Computed values

| Compound | Space group | Case | Method | E(ε) − E(0) [meV per atom] | Uniaxial tensile stress (negative in compression) [GPa] |
|---|---|---|---|---|---|
| HfZrO4 | P-4m2 | +3% uniaxial strain along [001], other dimensions held | PBE | 6.954 | 6.590 |